As measured, LiCl (Fm-3m) has a band gap of 9.4 eV (NaCl structure). GW (G₀W₀@PBE) gives rock salt LiCl a theoretical smallest direct gap of 8.943 eV.
LDA predicts that Cu3BiPAs2 in P-6m2 has an energy of formation of 0.63 eV/atom.
GGA-PBEsol predicts that hexagonal CdTe (under biaxial strain of -1% in the (11-20) plane) has a strain normal to the (11-20) plane of 1.075 %.
SCAN predicts that ordered InP0.5Sb0.5 in P3m1, trigonal (remark: doubtful: the k-mesh, or the interpolation on it, may be too coarse) has a density of states within about 0.2 eV of the Fermi level of 0.043 states/eV per atom.
GGA-PBE predicts that HfVMoSi6 in P2, monoclinic has a theoretical band gap of 0.00 eV.
SevenNet-0 (machine-learned potential) gives CaGeS2 in R-3m a shear modulus (Hill average) of 32.49 GPa, a Young's modulus (Hill average) of 83.39 GPa, an elastic constant C11 of 115.7 GPa, an elastic constant C12 of 49.62 GPa, an elastic constant C13 of 43.33 GPa and an elastic constant C33 of 83.30 GPa.
GGA-PBE predicts that AuPdSn2 in P-3m1, trigonal (cell parameters taken from AuCuSn2) (remark: without LO-TO splitting) has a top optical phonon of 229 cm-1.
r²SCAN predicts that Ag2Y in Fd-3m, cubic (cell parameters taken from Li2Y) has a bulk modulus of 40 GPa.
HSE06@PBE gives ordered CdS0.5Se0.5 in P-4m2, tetragonal (under biaxial strain of -3% in the (001) plane) a theoretical smallest direct gap of 1.571 eV.
GGA-PBEsol gives ordered Mg0.5Zn0.5O in I-42d, tetragonal (under biaxial strain of +0.5% in the (100) plane) a lattice constant c of 9.238 Å, a density of 4.253 g/cm³, a mean distance to the nearest neighbour of 1.973 Å, a shortest distance from Zn to its first shell of neighbours of 1.982 Å, a longest distance from Zn to its first shell of neighbours of 1.983 Å and a strain normal to the (100) plane of -0.787 %.
GGA-PBE predicts that CdZnO2 in R3m (+2% uniaxial strain along [0001]) has a theoretical band gap of 0.00 eV.
r2SCAN+rVV10 predicts that Zr2As3NS12 in Pm, monoclinic (remark: doubtful: it includes the strain energy of another functional's geometry) has an energy of formation of -0.49 eV/atom.